DFT results

formula & symmetry & method & remark & net magnetization [μ_B/atom] & experiment \\
\hline
lanthanum zirconium vanadium nitride (La2ZrV2N6) & Ccce & r2SCAN meta-GGA & - & 0.00 & - \\
DyO3Sb & Pnma & r2SCAN meta-GGA & 4f moments left out & 0.00 & - \\
lithium magnesium vanadium oxide (LiMg6V6O13) & R-3 & r2SCAN meta-GGA & - & 0.00 & - \\
Y-Cu-Be-Al compound Y2Cu5Be2Al3 & C2/m & r2SCAN meta-GGA & - & 0.00 & - \\
CaLi2N4NaPSr & P21 & HSE06 hybrid DFT & - & 0.00 & - \\
2H-BaCoO3 & - & r²SCAN+U & the magnetic order is undecided & 0.20 & - \\
rock-salt EuO & - & r2SCAN meta-GGA & - & 3.49 & saturation moment per atom 3.4 μB (NaCl type, 0 K) \\
thorium cobalt germanide (ThCoGe) & P63/mmc & r2SCAN meta-GGA & - & 0.27 & - \\
LiHCO3 & P-1 & r²SCAN+rVV10 & - & 0.00 & - \\
strontium scandium carbide (SrScC3) & C2/m & r²SCAN+rVV10 & - & 0.00 & - \\
Nb3S3Se & Cm & r²SCAN+rVV10 & - & 0.00 & - \\
tantalum niobium nitride (TaNbN3) & Pmmn & r2SCAN meta-GGA & - & 0.00 & - \\
KHf5Se8 & C2/m & r2SCAN meta-GGA & - & 0.00 & - \\
MgSi4C4O & P3m1 & r²SCAN+rVV10 & - & 0.00 & - \\
strontium lanthanum oxide (Sr2La6O9) & R-3m & r2SCAN meta-GGA & the magnetic order is undecided & 0.09 & - \\
chromium iron carbide (Cr2FeC2) & Cmcm & r2SCAN meta-GGA & - & 0.00 & - \\
platinum tin oxide (PtSn3O8) & Pmn21 & r²SCAN+rVV10 & - & 0.00 & - \\
Mg-Pt compound Mg5Pt2 & Ibam & r2SCAN meta-GGA & - & 0.00 & - \\
Na2O9Si4 & P-421m & r²SCAN+rVV10 & - & 0.00 & - \\
CdLi2S4Si & P-421m & r2SCAN meta-GGA & - & 0.00 & - \\
CoSn-type PbRh & - & r²SCAN+rVV10 & - & 0.00 & - \\
defect chalcopyrite Al2CdSe4 & - & r²SCAN+rVV10 & - & 0.00 & - \\
nickel vanadium oxide (NiV2O6) & C2/m & r²SCAN+U+rVV10 & - & 0.00 & - \\
LiS4Se4Sn4 & F-43m & r2SCAN meta-GGA & - & 0.00 & - \\